Calculated properties

Calculations on Ba2SrTeO6 (space group R-3) (temperature: 300) with Boltzmann equation in the hybrid HSE06 yield a mean width of the phonons, as a share of their frequency, at 300 K by the Boltzmann equation in HSE06 of 8.36 %.
Calculations on ZnMnF6 (space group R-3) (temperature: 300) with Boltzmann equation in the hybrid HSE06 yield a mean width of the phonons, as a share of their frequency, at 300 K by the Boltzmann equation in HSE06 of 3.56 % and a share of the lattice thermal conductivity that is tunnelling between modes at 300 K by the Boltzmann equation in HSE06 of 8.09 %.
Calculations on spinel LiCrGeO4 (space group Imma) (temperature: 300) with Boltzmann equation in the hybrid HSE06 yield a mean width of the phonons, as a share of their frequency, at 300 K by the Boltzmann equation in HSE06 of 0.80 % and a share of the lattice thermal conductivity that is tunnelling between modes at 300 K by the Boltzmann equation in HSE06 of 1.00 %.
With Boltzmann equation in the hybrid HSE06, we obtain for anti-Ruddlesden-Popper Ca4Sb2O (space group I4/mmm) (temperature: 300) a mean width of the phonons, as a share of their frequency, at 300 K by the Boltzmann equation in HSE06 of 48.28 %.
With Boltzmann equation in the hybrid HSE06, we obtain for Ca2MnTiO6 (space group P2_1/c) (temperature: 300) a mean width of the phonons, as a share of their frequency, at 300 K by the Boltzmann equation in HSE06 of 2.62 % and a share of the lattice thermal conductivity that is tunnelling between modes at 300 K by the Boltzmann equation in HSE06 of 18.73 %.
Calculations on AgCoF6 (space group P-1) (temperature: 300) with Boltzmann equation in the hybrid HSE06 yield a mean width of the phonons, as a share of their frequency, at 300 K by the Boltzmann equation in HSE06 of 4.72 % and a share of the lattice thermal conductivity that is tunnelling between modes at 300 K by the Boltzmann equation in HSE06 of 11.79 %.
With Boltzmann equation in the hybrid HSE06, we obtain for FeIrO4 (space group I4_1md) (temperature: 300) a mean width of the phonons, as a share of their frequency, at 300 K by the Boltzmann equation in HSE06 of 1.20 % and a share of the lattice thermal conductivity that is tunnelling between modes at 300 K by the Boltzmann equation in HSE06 of 2.02 %.
With Boltzmann equation in the hybrid HSE06, we obtain for BaAg2GeS4 (space group I-42m) a mean width of the phonons, as a share of their frequency, at 300 K by the Boltzmann equation in HSE06 of 8.22 %.
With Boltzmann equation in the hybrid HSE06, we obtain for CaFeOSe (space group Pnma) (temperature: 300) a mean width of the phonons, as a share of their frequency, at 300 K by the Boltzmann equation in HSE06 of 1.56 % and a share of the lattice thermal conductivity that is tunnelling between modes at 300 K by the Boltzmann equation in HSE06 of 3.28 %.
Calculations on CuMnVO4 (space group Cmcm) with Boltzmann equation in the hybrid HSE06 yield a mean width of the phonons, as a share of their frequency, at 300 K by the Boltzmann equation in HSE06 of 19.34 %.
Calculations on Sn5Te6 (space group C2/m) (temperature: 300) with Boltzmann equation in the hybrid HSE06 yield a mean width of the phonons, as a share of their frequency, at 300 K by the Boltzmann equation in HSE06 of 4.77 %.
With Boltzmann equation in the hybrid HSE06, we obtain for Cu2HgSnTe3Se (space group Cm) (temperature: 300) a mean width of the phonons, as a share of their frequency, at 300 K by the Boltzmann equation in HSE06 of 3.23 % and a share of the lattice thermal conductivity that is tunnelling between modes at 300 K by the Boltzmann equation in HSE06 of 3.42 %.
Calculations on double perovskite strontium nickel molybdate (space group I4/m) (temperature: 300) with Boltzmann equation in the hybrid HSE06 yield a mean width of the phonons, as a share of their frequency, at 300 K by the Boltzmann equation in HSE06 of 3.92 % and a share of the lattice thermal conductivity that is tunnelling between modes at 300 K by the Boltzmann equation in HSE06 of 18.70 %.
Calculations on MgPdTe (space group F-43m) (temperature: 300) with Boltzmann equation in the hybrid HSE06 yield a mean width of the phonons, as a share of their frequency, at 300 K by the Boltzmann equation in HSE06 of 2.29 % and a share of the lattice thermal conductivity that is tunnelling between modes at 300 K by the Boltzmann equation in HSE06 of 2.07 %.
With Boltzmann equation in the hybrid HSE06, we obtain for Mg2VO3 (space group P-3m1) (temperature: 300) a mean width of the phonons, as a share of their frequency, at 300 K by the Boltzmann equation in HSE06 of 0.63 % and a share of the lattice thermal conductivity that is tunnelling between modes at 300 K by the Boltzmann equation in HSE06 of 0.82 %.
Calculations on LuMoO4 (space group C2/c) (temperature: 300) with Boltzmann equation in the hybrid HSE06 yield a mean width of the phonons, as a share of their frequency, at 300 K by the Boltzmann equation in HSE06 of 2.19 % and a share of the lattice thermal conductivity that is tunnelling between modes at 300 K by the Boltzmann equation in HSE06 of 6.42 %.
With Boltzmann equation in the hybrid HSE06, we obtain for BaSrCoN2 (space group C2/m) (temperature: 300) a mean width of the phonons, as a share of their frequency, at 300 K by the Boltzmann equation in HSE06 of 6.90 % and a share of the lattice thermal conductivity that is tunnelling between modes at 300 K by the Boltzmann equation in HSE06 of 20.27 %.
Calculations on NaCa3RuO6 (space group R-3c) (temperature: 300) with Boltzmann equation in the hybrid HSE06 yield a mean width of the phonons, as a share of their frequency, at 300 K by the Boltzmann equation in HSE06 of 2.30 % and a share of the lattice thermal conductivity that is tunnelling between modes at 300 K by the Boltzmann equation in HSE06 of 12.00 %.
Calculations on Na2Ni3(PO4)2(OH)2 (space group C2/m) with Boltzmann equation in the hybrid HSE06 yield a mean width of the phonons, as a share of their frequency, at 300 K by the Boltzmann equation in HSE06 of 10.17 %.
Calculations on CuNiMnO4 (space group P4_122) (temperature: 300) with Boltzmann equation in the hybrid HSE06 yield a mean width of the phonons, as a share of their frequency, at 300 K by the Boltzmann equation in HSE06 of 2.14 % and a share of the lattice thermal conductivity that is tunnelling between modes at 300 K by the Boltzmann equation in HSE06 of 19.83 %.
With Boltzmann equation in the hybrid HSE06, we obtain for BiMn2O6 (space group P-31m) (temperature: 300) a mean width of the phonons, as a share of their frequency, at 300 K by the Boltzmann equation in HSE06 of 0.93 % and a share of the lattice thermal conductivity that is tunnelling between modes at 300 K by the Boltzmann equation in HSE06 of 5.21 %.
Calculations on LiCN (space group Pnma) with Boltzmann equation in the hybrid HSE06 yield a mean width of the phonons, as a share of their frequency, at 300 K by the Boltzmann equation in HSE06 of 63.82 %.